Simulation summary

r²SCAN run on BaLaAlOsSiO3 (P4/nmm) finished: volume = 15.5 Å³/atom
a learned potential (on structures that it relaxed and DFT didn't) run on 3C-SiC (F-43m), ion: Cu, by: interstitial, directions: 1 finished: migration barrier for interstitial Cu along the easiest path, by a learned potential = 1.68 eV
r²SCAN run on K3NaIr8Zn4Ge8 (P4mm) finished: formation energy = -0.32 eV/atom
HSE06 run on TiGe2O6 (P321) finished: volume = 9.4 Å³/atom
r2SCAN+rVV10 run on Li3Ir3In2 (112) surface (P-4m2) finished: surface energy = 1.52 J/m2
r²SCAN run on Rh2W3O12 (Cmm2) finished: density = 8.04 g/cm³, energy above competing phases = 108 meV/atom, cohesive energy = 5.84 eV/atom
the study of a defect (r2SCAN, against HSE06's band edges) run on KGa3O5 (Pna2_1), interstitial hydrogen atom (H_i) finished: defect's formation energy in mid-gap, under the growth that favours it = -0.53 eV
r²SCAN run on Y2Ni2O7 (P-1) (remark: the magnetic order is undecided) finished: largest atomic moment = 1.93 μB, magnetisation = 0.48 T
r²SCAN run on NbNi2Pd (P2_1/m) finished: shear modulus = 90 GPa, Young's modulus = 239 GPa
HSE06 run on LiMnO4 (lithium permanganate) (Cmcm) finished: calculated least direct gap = 2.64 eV
r2SCAN+rVV10 run on GdAg8Hg15BeB7Se32 (P2) (remark: the magnetic order is undecided) finished: magnetic moment = 0.11 μB/atom
r²SCAN run on Mn4AlBi4 (I4/m) finished: formation energy = -0.01 eV/atom
r²SCAN run on TmCuZn2O4 (P-3m1) finished: bulk modulus = 140 GPa
r²SCAN run on Mn5Ru6Sb5 (I-4) finished: formation energy = -0.21 eV/atom
r2SCAN+U run on Sr3LaAl8Th4O24 (R32) finished: formation energy = -3.59 eV/atom
HSE06 run on Tm2V2O7 pyrochlore finished: density = 7.60 g/cm³, energy above competing phases = 40 meV/atom